Computed values

1. InAl2P2As in Cm, (010) facet, 10.0 Å slab: MVS ionization potential (IP) 6.0 eV
2. Nb5Al3, thin (101)-oriented layer, about 11 Å thick, with hafnium in place of the outermost niobium: HSE06 calculated band gap 0.0 eV
3. CsAuTe, (001) film, about 14 Å thick, with Rb for the outermost Cs: HSE06 conduction band minimum below the vacuum level 2.4 eV
4. Cd6ZnS7 in I-4m2, neutral S vacancy (site 3 of 4), 28-atom cell, from the pure elements: optB88-vdW defect formation enthalpy ΔH_f 2.7 eV